First-principles data

When the reaction O-H* + Ru(EtCp)(NC4H4) → O-Ru(EtCp)* + pyrrole (Ru(EtCp)(NC4H4) = (ethylcyclopentadienyl)(pyrrolyl)ruthenium) at a full inhibitor layer of acetic acid (bound by AcOH + OH* → C2H3O2* + H2O; 3.4 per nm²), less one molecule per cell, on amorphous SiO2 with 4.1 OH/nm² (surface cell area 1.45 nm², p = 10 Pa) is calculated with transition-state theory on r2SCAN+rVV10 (remark: not checked against measurements; one patch of a glass that a learned potential made; the slab has a lower form; with estimated vibrations), the log10 of the rate coefficient for desorption of the gaseous product in s⁻¹ at 250 °C is 12.7 and the lg of the reactive collision probability at the surface at 250 °C is -10.3.